Simulation summary

When initially clean anatase TiO2(101) after adsorption of 0.9 HF/nm² (cell area 1.16 nm²) is calculated with r2SCAN+rVV10, the E_HOMO of the slab (vs. vacuum level) is -7.83 eV and the slab EC relative to the vacuum level is -5.08 eV.

When the reaction O-[C3H9Si]* + Hf(NMe2)4 → O-Hf(NMe2)3* + [C3H9Si]NMe2 (Hf(NMe2)4 = tetrakis(dimethylamido)hafnium) at a full inhibitor layer of (diethylamino)trimethylsilane (bound by SiMe3(NEt2) + H* → SiC3H9* + C4H11N; 2.5 per nm²) on amorphous HfO2 surface with an OH density of 6.7 nm⁻² (supercell area of 1.19 nm²) is calculated with ωB97M-V//r2SCAN+rVV10 (remark: not checked against measurements; one patch of a glass that a learned potential made; other bonds change too), the final-state energy with products adsorbed, relative to reactants at infinite separation is -0.44 eV and the reaction energy from the separated reactants to the separated products is -0.17 eV.

When the reaction RuO4 → RuO3* + O* (dissociative adsorption) on bare TiN(100) surface (surface supercell of 1.16 nm²) is calculated with r2SCAN+rVV10 (remark: not checked against measurements; other bonds change too), the ΔE_rxn from the separated reactants to the product is -7.80 eV.

When an O vacancy with 2 La in place of Zr and Hf beside it near the interface of orthorhombic Hf0.5Zr0.5O2(100) on amorphous SiO2 (0.7 Å into the orthorhombic Hf0.5Zr0.5O2 from interface 1) is calculated with HSE06 (remark: one site in one model; a hybrid's energy for a metal is a doubtful reference; not checked against measurements), the passivation reaction energy (negative if exothermic) exchanging atoms with double hcp La, hcp Zr and hcp Hf (Fermi level at mid-gap of orthorhombic Hf0.5Zr0.5O2) is 0.59 eV.

When a vacancy of Zr in monoclinic ZrO2 (P21/c) (charge -4, atom: Zr with 7 O at 1.95 to 2.41 Å, 3.2 Å from the defect) is calculated with HSE06 ΔSCF on r2SCAN geometries (remark: such values missed their lab check, which had only other elements), the EB(Zr 3d) − EB(Zr 3d, perfect crystal) is -1.07 eV.

When the reaction TiCpCl* → Ti(Cp)* + Cl* on Si-terminated C54-TiSi2(111) is calculated with harmonic transition-state theory on rev-vdW-DF2 (remark: this method missed its lab check on barriers), the log10(kf/s⁻¹) at 200 °C is 10.0, the log10(kf/s⁻¹) at 300 °C is 10.5, the log10(kf/s⁻¹) at 400 °C is 10.8 and the lg(k_rev/s⁻¹) at 300 °C, site-normalised, unit coverages is 9.1.

When an O atom (bonded to 1 Ga and 3 Zn; 3.09 Å from the defect) at interstitial H (charge +1; as a hydroxyl; nearest metals Zn at 2.5 Å, Zn at 2.5 Å, Zn at 2.7 Å, Zn at 2.9 Å and Zn at 3.2 Å) in amorphous Ga-Zn oxide (Ga:Zn = 1:2) is calculated with HSE06 on r2SCAN geometries (remark: such values missed their lab check; a learned potential made the glass; includes a lasting rearrangement of the glass), the ¹⁷O quadrupole coupling constant (C_Q) is 2.09 MHz.

When the gas-phase fragmentation reaction [Lu(OH)3]⁺ → [OH]⁺ + Lu(OH)2 is calculated with ωB97M-V//ωB97X-D3(BJ) (remark: not checked against measurements), the dissociation energy at 0 K is 8.34 eV.

We ran PBEsol on P21/c HfO2 with 6.25% of the cations replaced by In and 6.25% by Ta (relaxed lattice parameters and positions (zero stress), one Hf28In2Ta2O64 SQS, no configurational averaging) (remark: not checked against measurements) and found that its calculated VBM–CBM gap (counting any defect levels) is 3.58 eV.

We ran one-shot HSE06 on r2SCAN+rVV10 orbitals and geometries on an antipolar Pbca Hf0.5Zr0.5O2 (001) slab in vacuum (4 cation layers) (orientation given in the axes of a 10.0 × 5.2 × 5.1 Å cell, Hf planes alternating with Zr planes, both faces clean) (remark: this method missed its lab check; the k-mesh can miss a band edge) and found that its ionisation potential from the bulk valence band maximum averaged over the two faces is 8.18 eV.

When the aqueous half-reaction [Co(NH3)6]³⁺ + e⁻ ⇌ [Co(NH3)6]²⁺ is calculated with LC-ωPBE-D3(BJ)/SMD//B3LYP-D4 with no outer waters and a literature proton hydration energy (remark: the same calculation in ωB97M-V/SMD missed its lab check; the method's mean absolute error on like measurements is 0.44 V), the standard electrode potential vs SHE is 0.22 V.

We ran PBE0-D3(BJ)//ωB97X-D3(BJ) on dissociative electron ionisation of isolated Mo(PH3) (products: Mo⁺, PH3, 2 e⁻) (remark: not checked against measurements; a species has a lower, rearranged form) and found that its thermochemical threshold at 0 K is 7.42 eV.

We ran HSE06 on the Σ3 (0001) twin boundary in corundum Al2O3 (remark: not checked against measurements) and found that its interfacial work of separation is 2.78 J m⁻².

When a reaction intermediate of AlCl3 + AlH(CH3)2 → AlHCl2 + Al(CH3)2Cl (ligand exchange, gas phase) (S = 0, new bonds formed and old bonds not yet broken) is calculated with PBE0-D3(BJ)//ωB97X-D3(BJ) (remark: not checked against measurements), the relative enthalpy at 298 K (vs. separated reactants) is -155.1 kJ mol⁻¹.

When gaseous RhOI (name: iodooxorhodium) is calculated with ωB97M-V without VV10//ωB97X-D3(BJ) (remark: not checked against measurements), the static electronic polarizability (αxx + αyy + αzz)/3 is 11.4 Å³.

When interstitial C at the coincidence interface of CoAl(110) with Si-terminated 3C-SiC(111) (area per solute 0.90 nm², supercell with 8:11 surface cells, rotation angle 12.4°, in-plane strains in SiC of 3.1% and -3.3%) is calculated with PBEsol (remark: the same calculation in r2SCAN missed its lab check; an idealized interface, with no sites tried inside the SiC; the host has moments that may be an artifact; the interface was relaxed in a higher electronic state; includes a transfer of charge that parted faces wouldn't have), the Rice-Wang change in cleavage work per impurity atom (negative when embrittling), impurity left on the SiC side of the cleaved interface is -0.66 eV.

When an interstitial Co atom (Co_i) in wurtzite GaN (charge +1, spin 1, about C3v symmetry, nucleus: Ga with 4 N at 1.86 to 2.06 Å and 1 Co at 2.26 Å, 2.26 Å from the atom with the most spin, mean of 3 alike) is calculated with PBEsol on HSE06 geometries (remark: the isotropic part lacks core polarization), the ⁶⁹Ga isotropic hyperfine coupling is -30.0 MHz and the ⁶⁹Ga anisotropic hyperfine parameter b (A∥ = a + 2b) is 1.01 MHz.

When inverse perovskite Sc3InC is calculated with r2SCAN + Boltzmann transport with electron-phonon scattering (remark: this method missed its lab check; its Fermi surface is small, so slight doping could change this greatly), the electron-phonon resistivity ρe-ph at T = 295 K is 27.4 μΩ-cm and the carrier mean free path of the electrons at 295 K, as the ρλ product over the electron-phonon resistivity is 83.5 nm.

When a Si atom (bonded to 4 O at 1.61 to 1.65 Å; 1.5 Å into the amorphous SiO2 from the interface at the C face (000-1) of 4H-SiC) in a stack of SiO2 on the {0001} faces of 4H-SiC is calculated with PBEsol ΔSCF on HSE06 geometries (remark: atoms' shifts narrowly missed their lab check; one small model of the interface; the frozen core made Si's shifts 12% too large in test molecules; includes this model's interface dipole), the core-level shift (CLS) of Si 2p from its mean binding energy at interior sites of the 4H-SiC is 2.14 eV, the initial-state contribution to the Si 2p core-level shift relative to the mean line inside the 4H-SiC is 1.05 eV and the final-state part of the Si 2p CLS (vs. 4H-SiC interior mean) is 1.09 eV.

When Ta at the Σ19 (116)[1-10] symmetric tilt grain boundary in bcc Mo (substituting for Mo, 1.63 solute atoms per nm²) is calculated with r2SCAN + Landauer transport (remark: this method missed its lab check on pure metals' clean boundaries; may not be converged), the ΔγGB (specific resistance change from the clean GB) is -0.033 fΩ m², the area-specific resistance is 0.817 fΩ m², the average probability of electron reflection is 50.2 % and the Landauer–Büttiker conductance per unit area is 0.6143 ×10¹⁵ S/m².

We ran r2SCAN+rVV10 with PBEsol's Born charges and ε∞ on TiO2 (anatase, 8 f.u.) with Sr on 1 of the Ti sites and F on 2 of the O sites (lowest in energy of the arrangements tried, relaxed to σij = 0, P-42m space group, ideal anatase frame with a ≤ b, one domain, fixed-strain response at 0 K) (remark: this method missed its lab check) and found that its ΔD/(ε0 ΔE) along b between E = ±1 MV/cm is 45.2, its induced polarization ΔP along b at E = 1 MV/cm is 3.91 μC/cm2 and its stored energy density at 1 MV/cm along the b axis is 1.95 J/cm³.

We ran optB88-vdW//rev-vdW-DF2 on the reaction Rh(acac)(cod)* + O* → Rh(cod)* + CH3C(O)2CHC(CH3)O* on Rh(211) (acac: acetylacetonate, cod: 1,5-cyclooctadiene) (remark: the same calculation in rev-vdW-DF2 missed its lab check; a lower path, on which other bonds change too, may exist; only an estimate, as no saddle converged) and found that its barrier height from the separately adsorbed reactants is 1.79 eV.

When the reaction IrF* + H* → Ir* + HF* on Al/Ir-terminated IrAl(110) is calculated with harmonic transition-state theory on RPBE//rev-vdW-DF2 (remark: the saddle is only one stage's, and another may be higher; DFT didn't follow the whole path), the log10 k_fwd (s⁻¹ per site, unit coverages) at 200 °C is -2.5, the log10 k_fwd (s⁻¹ per site, unit coverages) at 300 °C is 0.1, the log10 k_fwd (s⁻¹ per site, unit coverages) at 400 °C is 1.9 and the lg(k_rev/s⁻¹) at 300 °C, site-normalised, unit coverages is 10.8.

We ran r2SCAN + a Boltzmann size-effect model on Ti2AlC MAX phase (monocrystalline, zero surface specularity, mean over crystallographic orientations) (remark: not checked against measurements; its bulk resistivity comes from a calculation that missed its lab check) and found that its 295 K resistivity of a square nanowire, 5 nm × 5 nm cross-section is 71.5 μΩ-cm, its 295 K resistivity of a square nanowire, 10 nm × 10 nm cross-section is 43.4 μΩ-cm, its 295 K resistivity of a square nanowire, 20 nm × 20 nm cross-section is 29.2 μΩ-cm and its 295 K resistivity of a square nanowire, 50 nm × 50 nm cross-section is 20.9 μΩ-cm.

We ran PBEsol on polar orthorhombic (Pca21) Hf0.5Zr0.5O2 ((111) film at -3% biaxial strain, one quasi-random Hf16Zr16O64 cell, uniform polarization reversal through the tetragonal structure) (remark: the same calculation in r2SCAN+rVV10 missed its lab check; the tetragonal structure is distorted; real films switch at far lower fields) and found that its intrinsic coercive field for forward switching, from the steepest slope of the energy path is 13.1 MV/cm and its theoretical intrinsic coercivity from the steepest slope of the polarization-reversal path, backward is 11.1 MV/cm.

We ran scalar-relativistic LDA on the isolated neutral Cr–Lu diatomic system (lowest potential curve found, separated-atom asymptote set to zero) (remark: not checked against measurements) and found that its potential energy of interaction with the atoms 0.3 Å apart is 9439.6 eV, its potential energy of interaction with the atoms 0.35 Å apart is 6268.8 eV, its potential energy of interaction with the atoms 0.4 Å apart is 4247.3 eV, its potential energy of interaction with the atoms 0.45 Å apart is 2938.7 eV, its potential energy of interaction with the atoms 0.5 Å apart is 2086.5 eV and its potential energy of interaction with the atoms 0.6 Å apart is 1120.2 eV.

When VSi2 (P6_222) is calculated with r2SCAN, the ΔEf is -0.46 eV atom⁻¹. In the lab, VSi2 (P6222) shows a formation enthalpy of -122 kJ/mol (298 K, Knudsen effusion mass spectrometry).

When an O atom (neighbours Ga at 1.85 Å (which has 3 O), In at 2.05 Å (5 O), In at 2.15 Å (5 O); 2.79 Å from the defect) at an O vacancy (charge +1; the missing O was bonded to 1 Ga and 3 Zn; nearest metals Ga at 1.8 Å, Zn at 2.5 Å, Zn at 2.5 Å, Zn at 2.7 Å and Zn at 3.7 Å) in a-InGaZnO4 at a low density of 5.24 g/cm³ is calculated with r2SCAN (remark: a learned potential made the glass; this form is never the stable one in HSE06), the integrated s spin density within the atom's PAW sphere is 0.008 electrons and the p-orbital spin population in the atom's PAW sphere is 0.066 electrons.

We ran rev-vdW-DF2 on decomposition of surface-bound SiH2OC(CH3)(CHC(CH3)(O)) to adsorbed acetylacetonate and adsorbed SiH2 on nickel (111) (acac: acetylacetonate) (remark: this method missed its lab check; the saddle has no imaginary mode on a rigid slab) and found that its ETS − EIS, with the adsorbed reactant as initial state is 0.61 eV.

When the elementary step TiBr4* → TiBr3* + Br* on the Al-terminated (110) surface of γ-TiAl is calculated with harmonic transition-state theory on rev-vdW-DF2 (remark: this method missed its lab check on barriers), the log10(kf/s⁻¹) at 200 °C is 9.0, the log10(kf/s⁻¹) at 300 °C is 9.7, the log10(kf/s⁻¹) at 400 °C is 10.2, the lg(k_rev/s⁻¹) at 300 °C, site-normalised, unit coverages is 11.1 and the log10 of the reactive sticking probability at 300 °C is 0.0.

When H_i defect in amorphous Ga-Zn oxide, cation ratio Ga:Zn = 2:1 (sample-averaged) is calculated with DD-PBE0 + transition-state theory with r2SCAN prefactors (remark: a learned potential made the glass; the activation energy is too high, to judge by measurements), the activation energy Ea for diffusion of the defect with charge +1 between 100 and 400 °C is 1.25 eV.

We ran a collision-limit estimate on ωB97M(2)//PBE0-D3(BJ) on the gas-phase reaction AlMeCl2 → AlCl2 + Me (remark: not checked against measurements) and found that its log₁₀ of the upper-bound high-pressure-limit rate coefficient in s⁻¹ at 200 °C is -21.0, its log₁₀ of the upper-bound high-pressure-limit rate coefficient in s⁻¹ at 300 °C is -14.2 and its log₁₀ of the upper-bound high-pressure-limit rate coefficient in s⁻¹ at 400 °C is -9.4.